Computed values

Within r2SCAN, Ca$_{5}$Mg$_{4}$Y [P4/mmm, tetragonal] is found to have a density of states N(E) averaged over approximately E$_{F}$ ± 0.2 eV of 1.031 states/eV per atom.
Within HSE12s, a cadmium atom occupying a magnesium lattice site in CaMg$_{4}$Pd$_{2}$ [P4$_{2}$/mnm, tetragonal] (1 in 16) is found to have a density of states N(E) averaged over approximately E$_{F}$ ± 0.4 eV of 0.368 states/eV per atom.
the Ti$_{3}$GaC (110) surface [C2/m, monoclinic] (11.8 Å film) was studied in r2SCAN, where its mean nearest-neighbour (NN) spacing equals 2.142 Å, its slab thickness between the outermost nuclei equals 11.00 Å and its minimum interatomic distance equals 1.965 Å.
Within PBEsol, Au$_{5}$Ag$_{2}$Zn$_{5}$ [C2/m, monoclinic] is found to have a density of states N(E) averaged over approximately E$_{F}$ ± 0.4 eV of 0.285 states/eV per atom.
Zr substituting for Ta in TaRuPd2 [P4/mmm] (1 in 8) was studied in HSE06, where its density of states N(E) averaged over approximately E$_{F}$ ± 0.4 eV equals 0.504 states/eV per atom.
Within r2SCAN, Pd$_{12}$SnBiAs$_{2}$ [P2/m, monoclinic] is found to have a density of states N(E) averaged over approximately E$_{F}$ ± 0.4 eV of 0.524 states/eV per atom.
Within PBEsol, Nb2W4Mo3 [P-3m1] is found to have a density of states N(E) averaged over approximately E$_{F}$ ± 0.2 eV of 0.499 states/eV per atom.
The (010) surface of RbAgHgSe2 [C2/m] (6.6 Å film) was studied in LDA (remark: doubtful: it includes the strain energy of another functional's geometry), where its surface energy σ equals 0.41 J/m^2.
A freestanding sheet of VSe$_{5}$ [Cmcm, orthorhombic] (2 layers) was studied in rVV10, where its theoretical energy band gap equals 0.00 eV.
Neutral nickel on the magnesium site in Mg$_{6}$NiO$_{8}$ [Fm$\bar{3}$m, cubic] (30-atom cell, from the pure elements) was studied in r2SCAN, where its formation energy equals 3.62 eV.
Within PBEsol, Er$_{4}$Co$_{4}$B$_{3}$C [Fmmm, orthorhombic] is found to have a magnetic moment of 1.09 μ_B/atom.
Ti$_{6}$IrPd [Pm$\bar{3}$, cubic] was studied in optB88-vdW, where its density of states N(E) averaged over approximately E$_{F}$ ± 0.4 eV equals 1.395 states/eV per atom.
Within r2SCAN+D3(BJ)-ATM, B2 ScZn [Pm-3m] is found to have a density of states N(E) averaged over approximately E$_{F}$ ± 0.2 eV of 0.789 states/eV per atom and a mean Fermi velocity ⟨v$_{F}$⟩ of 4.144 10⁵ m/s.
Within HSE06, a tungsten atom occupying a tantalum lattice site (15-fold site) in μ-Ta$_{7}$Ni$_{6}$ (1 in 28) is found to have a density of states N(E) averaged over approximately E$_{F}$ ± 0.4 eV of 0.629 states/eV per atom.
Within r2SCAN, a sulfur atom occupying a carbon lattice site (site 2 of 5) in 15R-SiC (1 in 35) is found to have a theoretical widest band gap in the vicinity of the Fermi level of 2.327 eV and a theoretical ε(lowest unoccupied) − ε(highest occupied) of 0.000 eV. As measured, undoped SiC (15R, R3m) has a band gap of 3.0 eV (indirect).
Neutral germanium on the vanadium site (site 2 of 3) in V$_{7}$Ge [I4/mmm, tetragonal] (32-atom cell) was studied in r2SCAN, where its mean radial displacement of the defect's first coordination shell (positive outward) equals 0.056 Å and its largest displacement of a host atom equals 0.133 Å.